With RPBE, we obtain for Re segregant at the Σ3 (111)[1-10] STGB in bcc Mo (areal solute density 1/0.69 nm⁻²) (remark: the same calculation in r2SCAN missed its lab check) a solute segregation energy to the lowest-energy site from a substitutional site in bulk Mo (negative if bound) of -0.46 eV.